Calculated properties

We ran GGA-PBE on KB6 (Pm-3m, cubic) and found that its density ρ is 2.29 g/cm3, its decomposition energy (negative if stable) is -2 meV per atom, its crystal binding energy relative to isolated atoms is 5.51 eV atom⁻¹ and its total density of states (TDOS) at E_F is 0.20 per eV per atom. When it is measured, the density is 2.28 g/cm³ (cubic).